First-principles data

According to PBEsol + Landauer transport, Ru substituting for Al at the Σ3 (111)[1$\bar{1}$0] symmetric tilt grain boundary in CsCl-type NiAl (7.04 solute atoms per nm²) (remark: the same calculation in r2SCAN missed its lab check on pure metals' clean boundaries; may not be converged) has a ΔRA relative to the clean boundary of -0.032 fΩ m², a RA of 0.648 fΩ m², a R̄ of 41.3 % and a conductance per area from the Landauer formula of 0.6372 ×10¹⁵ S/m².
According to r²SCAN + Landauer transport, Sn segregated at the fcc Ir Σ5 (310)[001] symmetric tilt GB (substituting for Ir, 1.07 solute atoms per nm²) (remark: this method missed its lab check on pure metals' clean boundaries; may not be converged) has a ΔRA relative to the clean boundary of 0.011 fΩ m², a RA of 0.800 fΩ m², a R̄ of 62.1 % and a conductance per area from the Landauer formula of 0.7756 ×10¹⁵ S/m².
At the PBEsol + spin-orbit coupling + Landauer transport level, the bcc W Σ5 (310)[001] symmetrical tilt grain boundary containing Cl (substituting for W, 1.26 solute atoms per nm²) (remark: the same calculation in r2SCAN missed its lab check on pure metals' clean boundaries; may not be converged) shows a ΔRA relative to the clean boundary of 0.27 fΩ m², a RA of 1.51 fΩ m², a R̄ of 54.8 % and a conductance per area from the Landauer formula of 0.3641 ×10¹⁵ S/m².